Formula, System, Functional, Remark, "Energy of the transition state less that on the clean surface, both relative to the gas [eV]"
the reaction MoF6* + B* → MoF5* + BF* on Mo(110) precovered with 23.2 B per nm², 1.12 nm² cell, RPBE//rev-vdW-DF2, "only an estimate, as no saddle converged; it binds differently on the clean surface; the top lies below the separated reactants or products", -0.42
reaction Rh(acac)(cod)* → Rh(CH3C(O)CHC(CH2)O)(cod)* + H* on Rh(111) precovered with 10.2 Si per nm², "1.57 nm² cell, acac: acetylacetonate, cod: 1,5-cyclooctadiene", optB88-vdW//rev-vdW-DF2, "the same calculation in rev-vdW-DF2 missed its lab check on clean surfaces' barriers; the barrier may be far too high, as the path may not begin at the reactant's lowest pose; only an estimate, as no saddle converged; it binds differently on the clean surface", -0.15
decomposition of MoO2Cl2* to MoO2Cl* + Cl* over silicon-terminated tetragonal MoSi2(112) with preadsorbed oxygen (7.3 atoms/nm²), lateral cell area: 1.24 nm², RPBE//rev-vdW-DF2, the layer has a lower arrangement that the search missed; the surface itself rearranges; may include a further rebuilding of the surface; the clean surface's value is doubtful, -0.12
N2H4* decomposition to 2 NH2* on the (0001) surface of ruthenium already carrying 1.3 cyclopentadienyl (Cp) groups per square nanometer, lateral cell area: 1.59 nm², optB88-vdW//rev-vdW-DF2, the same calculation in rev-vdW-DF2 missed its lab check on clean surfaces' barriers; the clean surface's cell may differ in width, 0.28